First-principles data

Calculations on a Ru dopant on a Ti site (Ru_Ti) in rutile TiO2 (net magnetization 1 μB (q = +3), 2 μB (q = +2)) with DFT-r2SCAN (remark: depends on the cell's size; such values missed their lab check) yield an effective mode energy in charge state +3, one-dimensional +3/+2 configuration coordinate of 23 meV, an energy released on relaxing charge state +2 from the equilibrium geometry of charge state +3 to its own of 0.58 eV, a SHR in charge state +2, from the geometry of charge state +3 of 16, an effective mode energy in charge state +2, one-dimensional +3/+2 configuration coordinate of 24 meV and a photoluminescence linewidth at 0 K for recombination of a conduction-band electron with the defect in charge state +3 of 0.42 eV.